With MS-PBEl, we obtain for NbPtGe in Pnma a density of states within about 0.4 eV of the Fermi energy of 0.568 states/eV per atom.
With DFT (LDA), we obtain for Ag2AlFeS4 in I-4 a density of states within about 0.4 eV of the Fermi energy of 0.470 states/eV per atom, a DOS spin polarization near EF of -8.35 % and a largest on-site spin moment of 3.158 μ_B.